Simulation summary

formula & case & method & remark & ΔE relative to the wurtzite film [meV per formula unit] \\
\hline
layered hexagonal phase of Al$_{0.75}$Sc$_{0.25}$N with silicon on 6.25% of the cation sites and a compensating cation-vacancy concentration of 2.08% of those sites, constrained to stay flat & epitaxial constraint: wurtzite-phase (0001), biaxial strain 0%, single quasirandom configuration, Al$_{32}$Sc$_{12}$Si$_3$N$_{48}$ & DFT (LDA) & not checked against measurements & 241.3 \\
layered hexagonal (held flat) AlN with Ca on 16.7% of the cation sites and Ti on 16.7% of the cation sites & clamped to the wurtzite phase's (0001) plane at -1% biaxial strain, one quasi-random Al32Ca8Ti8N48 cell & DFT (LDA) & not checked against measurements & 355.2 \\
layered hexagonal phase of AlN with silicon on 6.25% of the cation sites and a compensating cation-vacancy concentration of 2.08% of those sites, constrained to stay flat & epitaxial constraint: wurtzite-phase (0001), biaxial strain 0%, single quasirandom configuration, Al$_{44}$Si$_3$N$_{48}$ & DFT-PBEsol & not checked against measurements & 370.3 \\
layered hexagonal (held flat) AlN with Mg on 16.7% of the cation sites and Si on 16.7% of the cation sites & clamped to the wurtzite phase's (0001) plane at +1% biaxial strain, one quasi-random Al32Mg8Si8N48 cell & DFT-PBEsol & not checked against measurements & 327.7 \\
planar-constrained hexagonal h-AlN with 16.7% of the cations replaced by Zn and 16.7% by Zr & epitaxial constraint: wurtzite-phase (0001), biaxial strain -2%, single quasirandom configuration, Al$_{32}$Zn$_8$Zr$_8$N$_{48}$ & DFT-PBEsol & not checked against measurements & 408.0 \\
layered hexagonal (held flat) GaN with Zn on 8.33% of the cation sites and Zr on 8.33% of the cation sites & clamped to the wurtzite phase's (0001) plane at +2% biaxial strain, one quasi-random Ga40Zn4Zr4N48 cell & DFT (LDA) & not checked against measurements & 352.4 \\
held-flat layered hexagonal AlN with O on the anion sublattice (6.25% of sites) and compensating vacancies on the cation sublattice (2.08% of sites) & clamped to the wurtzite phase's (0001) plane at +1% biaxial strain, Al47N45O3 cell & r2SCAN+rVV10 & not checked against measurements & 330.2 \\
planar-constrained hexagonal h-GaN with 8.33% of the cations replaced by Zn and 8.33% by Ti & epitaxial constraint: wurtzite-phase (0001), biaxial strain 0%, single quasirandom configuration, Ga$_{40}$Zn$_4$Ti$_4$N$_{48}$ & HSE06 on r2SCAN+rVV10 geometries & not checked against measurements & 471.7 \\
layered hexagonal phase of Al$_{0.75}$Sc$_{0.25}$N with hafnium on 6.25% of the cation sites and a compensating cation-vacancy concentration of 2.08% of those sites, constrained to stay flat & epitaxial constraint: wurtzite-phase (0001), biaxial strain -2%, single quasirandom configuration, Al$_{32}$Sc$_{12}$Hf$_3$N$_{48}$ & DFT (LDA) & not checked against measurements & 273.1 \\
planar-constrained hexagonal h-AlN with 8.33% of the cations replaced by Zn and 8.33% by Hf & epitaxial constraint: wurtzite-phase (0001), biaxial strain -3%, single quasirandom configuration, Al$_{40}$Zn$_4$Hf$_4$N$_{48}$ & DFT (r2SCAN) & not checked against measurements & 587.5 \\
layered hexagonal (held flat) AlN with Zn on 8.33% of the cation sites and Zr on 8.33% of the cation sites & clamped to the wurtzite phase's (0001) plane at 0% biaxial strain, one quasi-random Al40Zn4Zr4N48 cell & r2SCAN+rVV10 & not checked against measurements & 357.0 \\
planar-constrained hexagonal h-AlN with 8.33% of the cations replaced by Ca and 8.33% by Hf & epitaxial constraint: wurtzite-phase (0001), biaxial strain 0%, single quasirandom configuration, Al$_{40}$Ca$_4$Hf$_4$N$_{48}$ & DFT-PBEsol & not checked against measurements & 322.0 \\